Calculated properties

Bi₃B₅O₁₂ (space group #62) by r2SCAN+rVV10 and r2SCAN => hole Frohlich coupling 6.12
Mg₂ScSbO₆ (space group #146) by r2SCAN => hole Frohlich coupling 5.45, hole polaron binding 487 meV